DFT results

La2C2Te (C2/m); r2SCAN meta-GGA; density: 6.00 g/cm³; cohesive energy: 6.07 eV/atom; states at Fermi level: 0.391 per eV per atom
orthorhombic K2PdP2 (Cmcm); DFT (PBE); density: 3.01 g/cm³; energy above competing phases: -107 meV/atom; cohesive energy: 3.03 eV/atom [experiment: density 3.142 g/cm³ (K2PdAs2 type, X-ray)]
tetragonal YbIr2Si2 (I4/mmm); r2SCAN meta-GGA; density: 12.47 g/cm³; energy above competing phases: -143 meV/atom; cohesive energy: 6.23 eV/atom; states at Fermi level: 0.62 per eV per atom
hexagonal Zr6RhSn2 (P-62m); r2SCAN meta-GGA; density: 7.47 g/cm³; energy above competing phases: -5 meV/atom; cohesive energy: 5.70 eV/atom; states at Fermi level: 0.93 per eV per atom